Calculated properties

| compound | symmetry | system | theory | work function [eV] |
|---|---|---|---|---|
| Ba3MgSi8(10-10) slab | R32 | - | r²SCAN | 3.24 |
| YPd2B2C(1 0 1) slab | I4/mmm | - | r²SCAN | 2.84 |
| Zr2Co2In(1 0 0) slab | P4/mbm | - | r²SCAN | 3.67 |
| B2 MnZn(2 1 0) slab | Pm-3m | - | r²SCAN | 4.20 |
| Th2Cu2Sn(0 4 1) slab | Cmmm | - | r²SCAN | 3.36 |
| Ti7Al6(10-14) slab | R-3m | - | r²SCAN | 3.86 |
| Na3Pd2O4(0 1 0) slab | Cmcm | - | r²SCAN | 3.35 |
| Zr2NiAl3(12-32) slab | R-3m | spin-unpolarized | GGA-PBEsol | 3.97 |